First-principles data

| compound | symmetry | case | theory | remark | result |
|---|---|---|---|---|---|
| La3RuZn2 | P4/mmm | -1.6% biaxial strain in the (001) plane | LAK | - | theoretical electronic band gap 0.00 eV |
| K2BaW2O8 | R-3m | - | HISS | doubtful | hole eff. mass (directional harmonic avg.) 4.200 m_0 |
| Rb2NbSeBr3Cl2 | Fmm2 | - | DFT-r2SCAN | doubtful | average electron effective mass 1.81 m_0 |
| NaBTiO4 | I-4 | - | EV93 | - | average electron effective mass 4.97 m_0 |